First-principles data

Crystal	Symmetry	Case	Theory	Surface formation energy [J/m^2]
tetragonal HfGaAl(100) surface	No. 129	5.8 Å thick film	DFT (r2SCAN)	1.80
monoclinic Pt3Ni7(110) surface	No. 12	14.0 Å thick film	PET-OMat-S (machine-learned potential)	2.21